{"formula": "SnSiGe2O8", "sg": "P-1", "case": "biaxial ε∥ = -0.5%, (001) plane", "xc": "MS2", "volume [Å³ per atom]": 9.6}
{"formula": "CoNiTe2", "sg": "P-3m1", "case": "+1% uniaxial deformation along [0001]", "xc": "SevenNet-l3i5 (machine-learned potential)", "remark": "without LO-TO splitting", "top optical phonon [cm⁻¹]": 190}
{"formula": "damiaoite (PtIn2)", "case": "biaxial ε∥ = -1%, (001) plane", "xc": "PET-OMat-S (machine-learned potential)", "energy relative to the unstrained cell [meV/atom]": 1.365, "mean in-plane stress, positive in tension [GPa]": -0.968}
{"formula": "orthorhombic dicalcium silicide", "sg": "Pnma", "case": "shear strain of +3.6% between the [100] and [010] directions", "xc": "PBEsol", "remark": "without LO-TO splitting", "top optical phonon [cm⁻¹]": 265}
{"formula": "In2Al4AsPSb4", "sg": "P3m1", "case": "shear strain of +1.12% between the [1-100] and [11-20] directions", "xc": "RPBE", "remark": "doubtful: it includes the strain energy of another functional's geometry", "energy relative to the unstrained cell [meV/atom]": 0.114}
{"formula": "TaAl", "sg": "P-6m2", "xc": "LDA", "remark": "doubtful: it includes the strain energy of another functional's geometry", "energy of formation [eV per atom]": -0.15, "experiment": "TaAl (phase not stated): formation enthalpy = -19.2 kcal/mol (298 K)"}
{"formula": "SnSi2O6", "sg": "C2", "case": "biaxial ε∥ = +2.4%, (100) plane", "xc": "revPBE+D3(BJ)", "volume [Å³ per atom]": 13.8}
{"formula": "Cd5ZnS3Se3", "sg": "P3m1", "xc": "r2SCAN", "volume [Å³ per atom]": 26.0}
{"formula": "Al3PAsSb", "sg": "P3m1", "xc": "SCAN", "energy of formation [eV per atom]": -0.45}
{"formula": "tungsten monocarbide", "sg": "P63mc", "xc": "r2SCAN", "lattice constant a [Å]": 3.158, "lattice constant c [Å]": 11.76, "density [g/cm³]": 12.80, "mean distance to the nearest neighbour [Å]": 2.000, "shortest distance from C to its first shell of neighbours [Å]": 1.992, "longest distance from C to its first shell of neighbours [Å]": 2.058, "experiment": "WC (P-6m2): density = 15.8 g/cm³ (297 K, approximate)"}
{"formula": "TiSi2O6", "sg": "C2", "case": "biaxial ε∥ = -1%, (100) plane", "xc": "PBE", "hole mass (harmonic mean over directions) [m_e]": 2.886, "energy relative to the unstrained cell [meV/atom]": 0.561, "mean in-plane stress, positive in tension [GPa]": -0.603}
{"formula": "ScGaN2", "sg": "R-3m", "xc": "GW (G₀W₀@PBE)", "computed band gap [eV]": 2.64}